Computed values

LDA gives InAl2BN4 (P3m1) a ΔE$_{f}$ of -1.0 eV atom⁻¹.
PBEsol gives Sr2MgWO6 (P4/mbm) a volume per atom of 13 Å3/atom.
HSEsol gives ZrBeSi (P6$_{3}$/mmc, #194) (-2% (11$\bar{2}$0) biaxial strain) a calculated band-gap energy of 0.0 eV.
optB88-vdW gives SrC$_{2}$N$_{2}$Se$_{2}$ (C2/c, #15) (remark: doubtful) a CBM effective mass of 1.36 m_e.
PBEsol gives LuInTa$_{2}$O$_{8}$ (P2, #3) (+1.5% (001) biaxial strain) a CBM effective mass of 2.02 m_e.
HSE06@PBE predicts that PbGeSiS6 (P2) has a calculated E$_{g}$^dir of 1.004 eV.
vdW-DF2 predicts that AgH$_{4}$YO$_{4}$ (P2/m, #10) (remark: doubtful) has a hole eff. mass (directional harmonic avg.) of 2.454 m_e.
PBEsol predicts that AgCo (R$\bar{3}$m, #166) (remark: doubtful) has a unit-cell edge length c of 13.37 Å.